Compound & Symmetry & Case & Theory & Calculated band gap [eV] \\
\hline
CaY$_2$Cu & P4/mmm & (1 1 0) surface plane, film thickness 9.9 Å & HSE06 hybrid DFT & 0.0 \\